Computed values

Compound, Space group, Functional, Result
monoclinic HgRu₂Ce₆, "C2/m, no. 12", DFT (r2SCAN), field gradient Vzz (Hg) -9.28 ×10²¹ V/m²; field gradient's asymmetry (Hg) 0.62
trigonal IrCaCsCl₆, "P312, no. 149", r2SCAN+rVV10, field gradient Vzz (Ir) 0.40 ×10²¹ V/m²; field gradient's asymmetry (Ir) 0.00; quadrupole coupling size (Ir) 7.84 MHz; highest NQR line (Ir) 3.92 MHz
Ba2RhZn, P63/mmc, r2SCAN+rVV10, field gradient Vzz (Zn) 7.88 ×10²¹ V/m²; quadrupole coupling size (Zn) 23.3 MHz; highest NQR line (Zn) 6.98 MHz
monoclinic Ir₂NiMg, "C2/m, no. 12", DFT (r2SCAN), field gradient Vzz (Ir) 6.13 ×10²¹ V/m²; field gradient's asymmetry (Ir) 0.49; quadrupole coupling size (Ir) 121 MHz; highest NQR line (Ir) 62.8 MHz